DFT (PBEsol) predicts that CuFeB8 (No. 12) has a calculated energy gap of 0.00 eV.
DFT (PBE) gives PtHfS4 (No. 10) a calculated energy gap of 0.64 eV.
DFT (LDA) gives Ta2ZrHfTe8 (No. 10) (-1.2% uniaxial strain along [010]) a calculated energy gap of 0.00 eV.
HSE06@PBE predicts that Ca2PCl (No. 156) has a calculated energy gap of 2.73 eV.